Crystal; Case; Theory; Remark; log₁₀ of the forward rate constant kf (s⁻¹) at 200 °C; log₁₀ of the forward rate constant kf (s⁻¹) at 300 °C; log₁₀ of the forward rate constant kf (s⁻¹) at 400 °C
Si2H6* → SiH3SiH2* + H* on Ru/Si-terminated RuSi(110) (CsCl-type) with 7.2 Cl per nm² already adsorbed; surface cell area 0.97 nm²; harmonic transition-state theory on rev-vdW-DF2; "this method missed its lab check on clean surfaces' barriers; the surface itself rearranges; the layer rearranges into a higher form than its reference, and a lower one may exist"; 3.7; 5.4; 6.5